Calculated properties

r2SCANh predicts that Zn8ScIn8Al7O32 in Fmm2, No. 42 has an enthalpy of formation of -2.28 eV/atom.

r2SCAN gives Ca4Ir8P7 in P21/m, No. 11 an enthalpy of formation of -1.00 eV/atom.

r2SCAN predicts that SrSm2FeSe5 in I4/mcm, No. 140 has an enthalpy of formation of -1.75 eV/atom.

r2SCAN+rVV10 predicts that RuAs3O7 in Cmcm, No. 63 has an enthalpy of formation of -1.09 eV/atom.